Ca2InGe (Fmmm) by vdW-DF-cx (remark: doubtful: it includes the strain energy of another functional's geometry) -> E_f -0.57 eV per atom
rock salt GaAs by PET-OMAD-S (machine-learned potential) -> E_f -0.05 eV per atom [measured: GaAs (F-43m): formation enthalpy -71 kJ/mol, or -0.368 eV/atom (298 K)]
tetragonal BiNaRb2Cl6 (P4/mmm, no. 123) by PBE -> E_f -1.55 eV per atom
cubic Co21Hf2C6 (Fm-3m, no. 225) by PBE -> E_f -0.04 eV per atom